Calculated properties

| formula | symmetry | case | functional | result |
|---|---|---|---|---|
| C6Cl4Se6Ru2 | C2/m | at 2 GPa | HSE | calculated smallest direct gap 2.107 eV; hole mass (harmonic mean over directions) 1.226 m_e |
| PtCd7 | Fm-3m | - | GGA-PBEsol | volume 19.2 Å³ per atom |
| Ta2NbW5 | Fmm2 | - | HSE | density of states within about 0.4 eV of the Fermi level 0.472 states/eV per atom |
| SrCaMgPAs | Cmc21 | - | PET-OMAD-S+D3(BJ) (machine-learned potential) | formation energy -1.14 eV per atom |
| COS | R3m | - | HSE06+D3 | volume 22.9 Å³ per atom |
| C24H56BiI9N4 | P-1 | +1.5% uniaxial strain along [010] | r2SCAN+SOC | mean electron effective mass 3.13 electron masses |
| SiSn | P63mc | - | MACE-MPA-0 (machine-learned potential) | volume 27.4 Å³ per atom |
| Nb15In | Pm-3m | - | r²SCAN | volume 18.2 Å³ per atom |
| Ba3ScAl2O9 | P-3m1 | - | CHGNet 0.3.0 (machine-learned potential) | volume 13.4 Å³ per atom |
| In2SeS | Cm | - | TASK | mean electron effective mass 0.30 electron masses |
| La2Fe17 | R-3m | - | HSE | net magnetic moment 2.36 μB per atom |
| ordered YGa0.5Al0.5N2 | C2/m | +0.5% uniaxial strain along [010] | r²SCAN | hole mass (harmonic mean over directions) 0.564 m_e; energy relative to the unstrained cell 0.179 meV/atom; uniaxial stress, positive in tension 0.641 GPa |